Task: estimate the r²SCAN result for CHf4N in #65.
Answer: E_f -1.05 eV/atom

Q: What does SevenNet-l3i5+D3(BJ) (machine-learned potential) give for BiS6Sb2Sc in #160?
A: The min. optical phonon freq. at Γ (imag. as negative) is 25.68 cm-1.

Task: estimate the PBE0+SOC result for ordered CsBa0.75Sr0.25Bi in #121.
Answer: bulk elastic modulus 12 GPa

Task: estimate the HSE result for ordered Sc0.5Ga0.5N in #59.
Answer: theoretical direct band gap 2.717 eV

Task: estimate the r²SCAN result for Mg4Si3GeN8 in P1 (+2.4% uniaxial strain along [010], other dimensions held).
Answer: strain energy Es 6.093 meV/atom and uniaxial stress (tension positive) 7.394 GPa

Q: What does SCAN give for A15 AuV3?
A: The near-Fermi-level density of states (DOS, window half-width ≈ 0.4 eV) is 1.292 states/eV per atom.

Task: estimate the HSE result for tantalum vanadium nitride (TaVN) in #157.
Answer: theoretical band gap 0.00 eV

Q: What does HSE06+BSE give for LiNbO3-type O3TiZn in #161 (+3% biaxial strain in the (0001) plane)?
A: The ground-state direct-exciton binding energy is 0.535 eV, the lowest optically allowed excitonic transition energy is 4.133 eV and the RI at 589 nm (incl. excitons) is 2.466.

Q: What does r²SCAN give for Be2HgSSe2 in #36?
A: The average volume per atom is 19.5 Å³/atom.

Task: estimate the GGA-PBEsol result for ordered Mg0.5Zn0.5SiAs2 in #7.
Answer: average volume per atom 22.4 Å³/atom

Task: estimate the r2SCAN+SOC result for vanadium molybdenum carbide (VMoC2) in #160.
Answer: theoretical band gap 0.00 eV

Q: What does HSE give for fergusonite LuNbO4 in #15 (+1.6% uniaxial strain along [100])?
A: The theoretical direct band gap is 5.346 eV.

Task: estimate the DD-RSH-CAM result for BaMgTe2 in Cmcm.
Answer: theoretical direct band gap 2.755 eV

Q: What does r²SCAN give for barium tin fluoride (BaSnF6) in #166?
A: The min. optical phonon freq. at Γ (imag. as negative) is -53.15 cm-1.

Q: What does r2SCAN+D3(BJ)-ATM give for CaGe2O7Zr in #5?
A: The electron effective mass is 0.50 m0.

Q: What does r²SCAN give for BaPdO3 in P63mc?
A: The ε(0) is 15.0.

Task: estimate the LDA result for tantalum ruthenium vanadium nitride (Ta3RuV2N6) in #174.
Answer: average volume per atom 10.2 Å³/atom

Task: estimate the AM05 result for chalcopyrite CdGeAs2 in I-42d (-3% uniaxial strain along [110]).
Answer: average volume per atom 25.0 Å³/atom

Task: estimate the r²SCAN result for Hf2S4SeSnTe in #8.
Answer: near-Fermi-level density of states (DOS, window half-width ≈ 0.4 eV) 0.167 states/eV per atom

Q: What does optB88-vdW give for the Ba-Pd-Zn compound BaPdZn2 in #166 (+2.4% biaxial strain in the (0001) plane)?
A: The min. optical phonon freq. at Γ (imag. as negative) is 51.57 cm-1.

Q: What does HSE give for magnesium copper antimonide (Mg2Cu3Sb) in #166?
A: The E_f is -0.11 eV/atom.

Q: What does N12 give for magnesium lanthanum nickel phosphide (MgLaNi2P2) in #164?
A: The average volume per atom is 15.2 Å³/atom.

Task: estimate the r²SCAN result for La2YFe3Si6 in C2/m.
Answer: near-Fermi-level density of states (DOS, window half-width ≈ 0.4 eV) 0.703 states/eV per atom, maximum phonon frequency at Γ (simulation cell) 387.2 cm-1 and mixing energy relative to LaFeSi2 and YFeSi2 in the R-3m structure 14.21 meV/atom

Task: estimate the HSE result for sodium silver gold telluride (Na2AgAuTe2) in #187.
Answer: elastic tensor component C33 23.84 GPa, elastic tensor component C44 5.95 GPa, Poisson's ratio from the Hill-averaged bulk and shear moduli 0.338, polycrystalline P-wave velocity 2.721 km s⁻¹, polycrystalline transverse sound velocity 1.347 km s⁻¹ and Debye characteristic temperature from elastic data 150.1 K